Task: estimate the DFT-PBEsol result for orthorhombic MoInO4(010) surface (No. 65) (13.6 Å film) (remark: doubtful: the cell isn't fully relaxed).
Answer: maximum local spin moment 0.599 Bohr magnetons